{"formula": "GeCN₃H₆I₃", "sg": "P2₁/c", "xc": "r²SCAN+rVV10", "ΔEf [eV atom⁻¹]": -0.36}
{"formula": "Rh1 Sb16 Si7 Zn8", "sg": "I4̄", "xc": "HSEsol", "ΔEf [eV atom⁻¹]": -0.01}
{"formula": "monoclinic titanium tetrabromide", "xc": "r²SCAN+rVV10", "ΔEf [eV atom⁻¹]": -1.33, "measured": "formation enthalpy = -618 kJ/mol, or -1.28 eV/atom (SnBr4 type)"}
{"formula": "B6 Co21 Sb2", "sg": "Fm3̄m", "xc": "r2SCAN meta-GGA", "ΔEf [eV atom⁻¹]": -0.08}
{"formula": "Ca2 Ni3 Rh1", "sg": "R3̄m", "xc": "r²SCAN+rVV10", "ΔEf [eV atom⁻¹]": -0.23}
{"formula": "As1 Cu1 O1 Sm1", "sg": "P4/nmm", "xc": "HSE06 hybrid DFT", "ΔEf [eV atom⁻¹]": -1.78}
{"formula": "scandium tellurate (Sc₂TeO₆)", "sg": "P4₂/mnm", "xc": "r2SCAN meta-GGA", "ΔEf [eV atom⁻¹]": -2.69}
{"formula": "C32 Hf16 N1 Ti16", "sg": "Cm", "case": "nonmagnetic calculation", "xc": "r2SCAN meta-GGA", "ΔEf [eV atom⁻¹]": -0.97}
{"formula": "As5 Cs2 Ga3 O18", "sg": "C2/c", "case": "nonmagnetic calculation", "xc": "r²SCAN+rVV10", "ΔEf [eV atom⁻¹]": -1.72}
{"formula": "Bi1 Rb1 S4 Si1", "sg": "P2₁/c", "xc": "r2SCAN meta-GGA", "ΔEf [eV atom⁻¹]": -0.93}
{"formula": "H1 S2 Sc1", "sg": "Cmc2₁", "xc": "vdW-DF3-opt2", "ΔEf [eV atom⁻¹]": -1.30}
{"formula": "C3 Ga2 Zr5", "sg": "R3̄m", "xc": "r2SCAN meta-GGA", "ΔEf [eV atom⁻¹]": -0.88}